DFT results

r²SCAN+rVV10 run on bare molybdenum(110), inhibitor layer of butyltrihydroxysilane (bound by Si(nBu)(OH)3 → SiC4H11O3* + ½ H2), 1.54 nm² cell, 0.7 molecules per nm² finished: mean O-Mo bond length to the surface = 2.26 angstrom, Bader charge of the largest adsorbed moiety of a molecule, averaged over the molecules = -0.76 e, change in the cell's dipole moment from the uninhibited surface (positive if its positive end points outward) = 0.57 e Å
r²SCAN+rVV10 run on amorphous MoO3 with 4.1 OH per nm² (a model of molybdenum's native oxide), full inhibitor layer of ethanol (bound by EtOH + OH* → C2H5O* + H2O), 1.46 nm² cell, 3.4 molecules per nm² (remark: one patch of a glass that a learned potential made) finished: mean O-Mo bond length to the surface = 1.92 angstrom, Bader charge of the largest adsorbed moiety of a molecule, averaged over the molecules = -0.40 e, change in the cell's dipole moment from the uninhibited surface (positive if its positive end points outward) = 0.89 e Å